Task: estimate the MEAM (force field) result for Si3C(11-20) [R3m] (6.6 Å thick layer).
Answer: surface energy γ 1.98 J/m²

Q: What does DFT (PBEsol) give for ordered Sc0.75Al0.25N(11-20) [R-3m] (4.7 Å thick layer)?
A: The surface energy γ is 3.14 J/m².

Task: estimate the vdW-DF result for the (100) surface of K5Sr2Bi3 [I4/mmm] (11.5 Å film).
Answer: surface energy γ 0.42 J/m²

Task: estimate the SevenNet-0 (machine-learned potential) result for the (10-10) surface of wurtzite MgTe [P63mc] (11.9 Å film).
Answer: surface energy γ 0.28 J/m²